- rhombohedral magnesium hydride [R3]: r²SCAN static k value 8